crystal  symmetry  case  theory  remark  electronic DOS in a window of about ±0.2 eV centered on the Fermi energy [states/eV per atom]
V4Pd(010) surface  Fmmm, No. 69  6.4 Å thick  r2SCAN meta-GGA  -  1.055
Ir3PtGa4  P4/mmm  (110) surface, 4.1 Å film  HISS  doubtful  0.400
SrMg3La2  P4/mmm, No. 123  -  MS1  -  0.854
ZrCl  P-3m1  sheet, 3 layers  mTASK  -  0.506